{"compound": "fluorite TbO2", "space_group": "Fm-3m", "system": "4f electrons in the valence", "experiment": "ordered moment = 6.25 μB (for Tb)", "method": "B3LYP", "μ_spin(Tb) [μB]": 6.52}
{"compound": "hexagonal close-packed terbium", "experiment": "ordered moment = 9.5 μB (hcp, for Tb, neutron diffraction)", "method": "LAK", "remark": "4f moments left out", "μ_spin(Tb) [μB]": 0.40}